DFT results

the ferroelectric orthorhombic ZrO₂(110)/monoclinic As₂Se₃(010) interface was studied in r²SCAN+rVV10 with HSE06 band edges, where its valence band offset of the film with respect to the substrate equals -1.80 eV and its conduction band offset of the film with respect to the substrate equals 1.73 eV.